First-principles data

[LAK on r²SCAN geometries] InGaZnO4 in the amorphous phase, O atom (bonded to 2 In, 1 Ga and 1 Zn; 3.44 Å from the defect) at interstitial H (charge +1; as a hydroxyl; nearest metals Ga at 2.3 Å, Zn at 2.6 Å, In at 2.8 Å, In at 2.9 Å and In at 3.0 Å) (remark: such values missed their lab check; a learned potential made the glass; includes a lasting rearrangement of the glass; the sign means little, as η is near 1): quadrupole coupling C_Q of ¹⁷O = 2.95 MHz